Simulation summary

In3GaTe4, sheet, +1.5% uniaxial strain along a shortest lattice vector, other dimensions held by DFT (LDA) => electron effective mass 0.15 m_0
Al4ZrGeS10 [Amm2], +1% biaxial strain in the (100) plane, other dimensions held by TASK (remark: doubtful) => electron effective mass 1.23 m_0